Calculated properties

We ran DFT (r2SCAN) on an In atom (bonded to 5 O; to 6 O without the defect; 2.20 Å from the defect) at an O vacancy (charge +2; the missing O was bonded to 3 In and 1 Zn; nearest metals In at 2.2 Å, In at 2.3 Å, Zn at 2.7 Å, In at 2.7 Å and In at 3.4 Å) in amorphous oxide of In and Zn in the atomic ratio 5:1 (remark: such values missed their lab check, which had only other elements; a learned potential made the glass) and found that its C_Q (e²qQ/h) of ¹¹⁵In is -194 MHz and its electric field gradient asymmetry parameter is 0.59.

When an O vacancy near the interface of SiO2 on the polar faces of 4H-SiC (model 3) (1.1 Å into the amorphous SiO2 from interface 1, the Si face, (0001), of 4H-SiC against SiO2, at a site bonded to 2 Si) is calculated with TASK (remark: one site in one model; a metastable level in HSE06; the same calculation in HSE06 missed its lab check), the thermodynamic transition level ε(+2/+1) relative to the 4H-SiC valence band maximum is 0.33 eV and the thermodynamic transition level ε(+1/0) relative to the 4H-SiC valence band maximum is 0.18 eV.